First-principles data

Calculations on bcc wolfram(110) surface (4.5 Å thick film) with LDA yield a DOS within ~0.2 eV of EF of 0.975 states/eV per atom. Calculations on GeMgMn(100) surface in P4/nmm (5.8 Å thick film) with PBE yield a DOS within ~0.2 eV of EF of 0.675 states/eV per atom, a degree of spin polarisation around EF of -2.62 % and a max. atomic spin moment ms of 2.982 Bohr magnetons. With r2SCAN, we obtain for titanium monosilicide(100) surface in Cmmm (10.8 Å thick film) (remark: doubtful) a DOS within ~0.2 eV of EF of 0.542 states/eV per atom. Calculations on a (001) film of CrO2 (about 7 Å thick, with Se for the outermost O) with r2SCAN yield a DOS within ~0.2 eV of EF of 0.411 states/eV per atom, a degree of spin polarisation around EF of 68.56 % and a max. atomic spin moment ms of 2.788 Bohr magnetons. Calculations on C3Ta2V(010) surface in Immm (10.9 Å thick film) with optB88-vdW yield a DOS within ~0.2 eV of EF of 0.464 states/eV per atom. Calculations on C2NbTi(11-20) surface in R-3m (9.3 Å thick film) with r2SCAN yield a DOS within ~0.2 eV of EF of 0.338 states/eV per atom. Calculations on the (11-20) surface of NiCuSb2 in P-3m1 (6.1 Å film) with PBEsol yield a DOS within ~0.2 eV of EF of 0.557 states/eV per atom. With LDA, we obtain for a (0001) film of Cu (about 14 Å thick, with Co for the outermost Cu) a DOS within ~0.2 eV of EF of 0.778 states/eV per atom, a degree of spin polarisation around EF of -58.73 % and a max. atomic spin moment ms of 1.598 Bohr magnetons. Calculations on tantalum disilicide(001) surface in I4/mmm (12.2 Å thick film) with r2SCAN yield a DOS within ~0.2 eV of EF of 0.311 states/eV per atom. With PBEsol, we obtain for C2MoSi(10-10) surface in P63mc (5.4 Å thick film) (remark: doubtful) a DOS within ~0.2 eV of EF of 0.213 states/eV per atom. With PBEsol, we obtain for hexagonal iron monogermanide(10-10) surface (15.6 Å thick film) a DOS within ~0.2 eV of EF of 0.841 states/eV per atom, a degree of spin polarisation around EF of -37.12 % and a max. atomic spin moment ms of 1.704 Bohr magnetons. Calculations on a 2D slab of AgCdSb3 in I4mm (3 monolayers) with PBE yield a DOS within ~0.2 eV of EF of 0.466 states/eV per atom. With PBEsol, we obtain for the (001) surface of ScAg2 in I4/mmm (13.5 Å film) a DOS within ~0.2 eV of EF of 0.788 states/eV per atom. With PBE, we obtain for anti-CdI2-type dititanium monoxide(10-10) surface (7.7 Å thick film) a DOS within ~0.2 eV of EF of 1.420 states/eV per atom. Calculations on C2SiW(11-20) surface in P3m1 (4.7 Å thick film) with PBE yield a DOS within ~0.2 eV of EF of 0.433 states/eV per atom. With PBE, we obtain for a (010)-oriented film of AgCa2Si (about 8 Å thick, orientation given in the ordered crystal's axes, with cadmium in place of the outermost silver) a DOS within ~0.2 eV of EF of 0.613 states/eV per atom. Calculations on the (110) surface of VCo2Sn in Fm-3m (4.3 Å film) with PBE (remark: doubtful) yield a DOS within ~0.2 eV of EF of 1.348 states/eV per atom and a max. atomic spin moment ms of 0.033 Bohr magnetons. Calculations on Ag2In3 in P-3m1 with LDA yield a DOS within ~0.2 eV of EF of 0.394 states/eV per atom. With PBEsol, we obtain for the (010) surface of MgAgN in Pnma (5.4 Å film) (remark: doubtful) a DOS within ~0.2 eV of EF of 0.276 states/eV per atom. Calculations on FeRh2Sb(100) surface in I4/mmm (4.0 Å thick film) with PBE yield a DOS within ~0.2 eV of EF of 1.171 states/eV per atom, a degree of spin polarisation around EF of -17.09 % and a max. atomic spin moment ms of 2.946 Bohr magnetons. Calculations on Bi2Te3-type indium sesquitelluride in R-3m with revPBE+D3(BJ) yield a DOS within ~0.2 eV of EF of 0.261 states/eV per atom. With r2SCAN, we obtain for a (110) film of CeS (about 10 Å thick) (remark: doubtful) a DOS within ~0.2 eV of EF of 2.636 states/eV per atom. Calculations on a sheet of Fe2PCl in P4mm (2 layers) with rev-vdW-DF2 yield a DOS within ~0.2 eV of EF of 0.676 states/eV per atom, a degree of spin polarisation around EF of -21.53 % and a max. atomic spin moment ms of 2.147 Bohr magnetons. With LDA, we obtain for C3NbTa2 in P-3m1 a DOS within ~0.2 eV of EF of 0.297 states/eV per atom, a shear modulus (VRH average) of 232.0 GPa, a modulus of elasticity (Hill average) of 570.7 GPa, a c11 of 645.8 GPa, a c12 of 181.2 GPa and a c13 of 229.4 GPa. With PBEsol, we obtain for CN2NbTi2 in P-3m1 a DOS within ~0.2 eV of EF of 0.373 states/eV per atom. With r2SCAN, we obtain for CsCl-type OsZr(110) surface (13.9 Å thick film) a DOS within ~0.2 eV of EF of 0.539 states/eV per atom. With PBE, we obtain for Fe5Ni2(100) surface in C2/m (12.2 Å thick film) a DOS within ~0.2 eV of EF of 0.973 states/eV per atom, a degree of spin polarisation around EF of -52.20 % and a max. atomic spin moment ms of 2.716 Bohr magnetons. With PBEsol, we obtain for the (110) surface of TaNb in Pm-3m (9.3 Å film) a DOS within ~0.2 eV of EF of 1.260 states/eV per atom. Calculations on CuHfZr(100) surface in I4mm (6.3 Å thick film) with PBEsol yield a DOS within ~0.2 eV of EF of 1.243 states/eV per atom. With optB88-vdW, we obtain for Nb2CN in P-6m2 a DOS within ~0.2 eV of EF of 0.495 states/eV per atom and a ⟨vF⟩ of 3.685 10⁵ m/s. Calculations on the (10-10) surface of HfTa2C3 in P-3m1 (11.0 Å film) with PBEsol yield a DOS within ~0.2 eV of EF of 0.291 states/eV per atom. With LDA (VWN), we obtain for GaRu3 in P63/mmc a DOS within ~0.2 eV of EF of 1.421 states/eV per atom.